Computed values

| formula | method | remark | result |
|---|---|---|---|
| CaGa2As2 (11-20) with a Na2Te (111) overlayer | r2SCAN+rVV10 with HSE06 band edges | - | valence band step from CaGa2As2 to Na2Te -2.61 eV; conduction band step from CaGa2As2 to Na2Te -0.29 eV |
| Ti5Se4 (110) deposited on InSe (0001) [P63/mmc] | r2SCAN+rVV10 with HSE06 band edges | this method failed a lab check: a barrier's change between two metals on one substrate | n-type Schottky barrier height -0.35 eV; p-type Schottky barrier height 1.48 eV |
| SiO2(amorphous)/HfO2(largely crystalline) with a layer of 75% Zr–25% Sc mixed oxide | r²SCAN | a learned potential made the glass | V_th shift -0.095 V; change in thickness on adding the layer 2.513 Å; energy difference ΔE per cation relative to the parent oxide crystal 0.353 eV |
| I4/mcm Pt3Ge(112) on P-4m2 Si3Ge(112) [diamond structure (110)] | r2SCAN+rVV10 | - | shortest interatomic distance across the interface 2.33 Å; interface dipole potential step ΔV 0.38 eV |
| Cd (0001)/SnO2-terminated BaSnO3 (001) | r2SCAN+rVV10 with HSE06 band edges | - | n-type Schottky barrier height -0.12 eV |
| Mo3Ge on N-terminated diamond(110) | r²SCAN | - | specific interfacial energy 5.79 J/m^2 |
| Bi2O2S (110)/Ba2PbO4 (112) interface | r2SCAN+rVV10 | - | work of separation 0.80 J/m^2; shortest interatomic distance across the interface 2.30 Å; interface dipole potential step ΔV 0.35 eV |
| TaMoN (001)/AlSb (100) interface | r2SCAN+rVV10 | this method failed a lab check: work of separation | work of separation 1.41 J/m^2 |
| RuAl (110)/tetragonal zirconia-structured ZrO2 (101) | r2SCAN+rVV10 | this method failed a lab check: a work of adhesion's change between two substrates | work of separation 1.51 J/m^2; metal–substrate work of adhesion W_a (not exceeding 2σ_metal) 1.51 J/m^2; equilibrium contact angle 116 degrees |
| TiGe2/CdSe (0001) metal-semiconductor junction | r2SCAN with HSE06 band edges | this method failed a lab check: a barrier's change between two contacts on one III–V crystal; this method failed a lab check: a barrier's change between two nitrides or other such compounds on Si or Ge | n-type Schottky barrier height -0.33 eV; p-type Schottky barrier height 1.74 eV |
| Y4C5 (110)/CaO2 (001) interface | r2SCAN+rVV10 | - | shortest interatomic distance across the interface 2.09 Å; interface dipole potential step ΔV -0.72 eV |
| Al0.875In0.125N/Ga0.875In0.125N heterojunction, coherently strained to (0001)-oriented GaN | HSE06 + SOC | this method failed a lab check: barrier for holes | valence band step from Ga0.875In0.125N to Al0.875In0.125N -0.597 eV |
| Cr3Ga/CdSe (000-1) metal-semiconductor junction | r2SCAN with HSE06 band edges | this method failed its lab check | n-type Schottky barrier height -0.12 eV; p-type Schottky barrier height 1.54 eV |
| SnF4 (001)/ScPO4 (110) interface | r2SCAN+rVV10 | - | work of separation 0.26 J/m^2; shortest interatomic distance across the interface 2.23 Å; interface dipole potential step ΔV 0.21 eV |
| Ta2Si (112) deposited on Al4C3 (0001) | r2SCAN+rVV10 with HSE06 band edges | this method failed a lab check: a barrier's change between two metals on one substrate | n-type Schottky barrier height 0.72 eV; p-type Schottky barrier height 1.42 eV |
| crystalline NbTa on amorphous ZrO2 with 2 O/nm² between them | r²SCAN | a learned potential made the glass; this method failed its lab check | WF_eff 3.678 eV |
| Zr5Ge3/Ge (001) metal-semiconductor junction | r²SCAN | - | specific interfacial energy 0.55 J/m^2 |
| ZrS3 (001)/ZrS2 (0001) interface | r2SCAN+rVV10 | - | work of separation 0.26 J/m^2; shortest interatomic distance across the interface 3.38 Å; interface dipole potential step ΔV -0.10 eV |
| SiO2(amorphous)/HfO2(largely crystalline) with a layer of 50% Dy–50% Zr mixed oxide containing 3.6×10¹⁴ cations/cm² | r²SCAN | a learned potential made the glass; this method failed its lab check | V_th shift -0.064 V; change in thickness on adding the layer 1.340 Å; energy difference ΔE per cation relative to the parent oxide crystal 0.069 eV |
| Fm-3m CaF2(111) on Fm-3m Mg2Si(111) | r2SCAN+rVV10 with HSE06 band edges | - | valence band step from Mg2Si to CaF2 -7.08 eV; conduction band step from Mg2Si to CaF2 1.87 eV |
| single-layer BiOBr supported on VSe2 | r2SCAN+rVV10 | - | W_ad (unrelaxed) 0.231 J/m^2; out-of-plane spacing between the 2D layer and the electrode 3.44 Å; contact work function 5.221 eV; vacuum level shift on adding the 2D layer -0.078 eV |
| β-Ga2O3/β-Al0.25Ga1.75O3 on β-Al0.25Ga1.75O3(010) | a dielectric-dependent hybrid + SOC | - | conduction band step from β-Ga2O3 to β-Al0.25Ga1.75O3 0.234 eV; calculated energy gap of β-Ga2O3 5.107 eV; calculated energy gap of β-Al0.25Ga1.75O3 5.310 eV |
| AlN (10-10)/PbSe (100) interface | r2SCAN+rVV10 | - | work of separation 0.92 J/m^2; shortest interatomic distance across the interface 2.39 Å; interface dipole potential step ΔV 0.19 eV |
| InAs/AlSb0.625As0.375 heterojunction, coherently strained to (001)-oriented InAs | HSE06 + SOC | - | conduction band step from InAs to AlSb0.625As0.375 1.130 eV; valence band step from AlSb0.625As0.375 to InAs -0.073 eV; calculated energy gap of InAs 0.300 eV; calculated energy gap of AlSb0.625As0.375 1.357 eV |